Crystal, Case, Theory, Remark, Result
pristine Pt(111), "reaction [C6H15O3Si]* + Ru(tmm)(CO)3 → [C6H15O3Si]Ru(tmm)(CO)2* + CO (Ru(tmm)(CO)3 = tricarbonyl(trimethylenemethane)ruthenium) at a full inhibitor layer of trimethoxy(propyl)silane (bound by Si(nPr)(OMe)3 → SiC6H15O3* + ½ H2; 1.8 per nm²), 1.67 nm² of surface per supercell", rev-vdW-DF2//r2SCAN+rVV10, not checked against measurements, "ΔE, separated reactants → adsorbed products 0.97 eV; reaction energy from the separated reactants to the separated products 1.17 eV"
the aqueous cleavage of the Ge-Si bond of Ge(SiH3)(OH)2-SiH3 (a cluster model of SiGe) by HO2⁻ (keeping its O-O bond), "3 further explicit waters, etchant at 1 mol/L, associative path", ωB97M-V/SMD//B3LYP-D4, "this method missed its lab check; no saddle was found, so a constrained structure stands in for it", "Eel(TS1, Ge-O formation) − Eel(separated reactants) -33.3 kJ/mol"
Ir⁻ production from gas-phase IrS by electron attachment with S atom loss, -, ωB97M-V//ωB97X-D3(BJ), not checked against measurements, thermochemical onset at 0 K 2.66 eV
amorphous ternary oxide containing indium and gallium in a mole ratio of 1 to 5, "Ga atom (bonded to 4 O; 2.57 Å from the defect) at interstitial H (charge -1; as H on metal; nearest metals Ga at 1.6 Å, Ga at 2.6 Å, Ga at 3.1 Å, Ga at 3.2 Å and Ga at 3.3 Å)", r2SCAN, "not checked against measurements; a learned potential made the glass; usually not the lowest form at this charge; without the cell's charged background, about 0.2 eV higher per unit of positive charge; with the core hole its sign may differ", initial-state Ga 1s core-level binding energy shift relative to the Ga average in the defect-free film -0.20 eV; initial-state Ga 1s core-level binding energy shift relative to the same atom in the defect-free structure -0.16 eV
wurtzite gallium nitride, "Co_i center, ground-state structure at each charge state q", HSE06, not checked against measurements, "ΔEf (q = +2, EF = E_VBM) at a hydrostatic volume change ΔV/V0 = -1.5% 212 meV; ΔEf (q = +2, EF = E_VBM) at a hydrostatic volume change ΔV/V0 = +1.5% -205 meV; change in defect formation energy at -2% biaxial strain in the (001) plane for charge state +2, with the Fermi level at the VBM 635 meV; change in defect formation energy at +2% biaxial strain in the (001) plane for charge state +2, with the Fermi level at the VBM -310 meV; ΔEf (q = +2, EF = E_VBM) at -1% strain under uniaxial stress along [100] 177 meV; ΔEf (q = +2, EF = E_VBM) at +1% strain under uniaxial stress along [100] -31 meV"
diamond (carbon), "Ga_C center, ground-state structure at each charge state q", HSE06, -, "(0/-1) charge transition level above the VBM at -1.5% hydrostatic volume change 1.010 eV; (0/-1) charge transition level above the VBM at +1.5% hydrostatic volume change 1.001 eV; defect level (0/-1) above Ev with -2% biaxial strain in the (001) plane, in the energetically preferred orientation 0.955 eV; defect level (0/-1) above Ev with +2% biaxial strain in the (001) plane, in the energetically preferred orientation 0.810 eV; defect level E(0/-1) − Ev in the most stable orientation, uniaxially stressed along [110] to -1% strain 1.007 eV; defect level E(0/-1) − Ev in the most stable orientation, uniaxially stressed along [110] to +1% strain 0.972 eV"
"Ge(100)-(2×1), with one Cl on each dimer atom", "etch step (*Ge)2(*GeCl)GeCl + MeOH(g) → (*Ge)2(*GeCl)Ge(OCH3) + HCl(g) (MeOH replacing Cl), 1.28 nm² cell", HSE06-D3(BJ)//r2SCAN+rVV10, r2SCAN+rVV10 missed its lab check on barriers; the saddle may be that of another motion, "barrier height ΔE‡ above the adsorbed pre-reaction complex 0.70 eV; transition-state energy relative to the separated reactants 0.41 eV; reverse barrier from the adsorbed products 0.13 eV; overall Ea (max. rise from any state to a later one, incl. desorption) 0.83 eV"
single Pb atom on freestanding pristine monolayer WS2 in the 1H phase, "adsorbed state, 81-atom supercell of the sheet", HSE06+rVV10 on r2SCAN+rVV10 geometries, -, "E_HOMO − E_vac (atom side) -4.55 eV; LUMO level, with the atom-side vacuum level as zero -3.70 eV"
a-HfO2 slab with 6.7 surface OH per nm², "reaction O-H* + MoO2Cl2 → O-MoO2Cl* + HCl at a full inhibitor layer of butylphosphonic acid (bound by BuPO3H2 + OH* → PC4H10O3* + H2O; 3.3 per nm²), 1.19 nm² of surface per supercell", ωB97M-V//r2SCAN+rVV10, not checked against measurements; one patch of a glass that a learned potential made, "transition-state energy relative to the separated reactants -0.01 eV; barrier height measured from the adsorbed state 0.83 eV; ΔETS, inhibited minus uninhibited surface, each at its best site 1.08 eV; ΔE, separated reactants → adsorbed products -0.12 eV; reaction energy from the separated reactants to the separated products -0.02 eV"
2H-tungsten disulfide, "nearest-neighbor V_S–C_S pair, 2H polytype, at the measured lattice, charge 0, atom: W with 1 C at 1.97 Å and 4 S at 2.37 to 2.39 Å, 2.0 Å from the defect", HSE06 ΔSCF on r2SCAN geometries, "such values missed their lab check, which had only other elements", W 4f binding energy shift with respect to the pristine bulk -0.13 eV
H interstitial in amorphous Ga-Zn-O (Ga:Zn = 5:1), S2 (174-atom structural model), HISS, "a learned potential made the glass; the activation energy is too high, to judge by measurements", "effective long-range hopping barrier with the deepest site as energy zero, charge +1 1.09 eV"
pristine W(110), "reaction C6H9* + H2O → hexyne + OH* at a full inhibitor layer of 3-hexyne (bound by hexyne → C6H9* + ½ H2; 3.4 per nm²), 1.48 nm² of surface per supercell", r2SCAN+rVV10, this method missed its lab check on layers' densities and losses, "barrier height measured from the adsorbed state 0.20 eV; transition-state energy relative to the separated reactants -0.24 eV; ΔE, separated reactants → adsorbed products -1.15 eV; reaction energy from the separated reactants to the separated products 2.38 eV; by-product desorption energy 3.53 eV"